Computed values

HSE06 run on MgIn2SiN4 (space group I-42m), +2.4% biaxial strain in the (001) plane, other dimensions held finished: theoretical Eg = 2.19 eV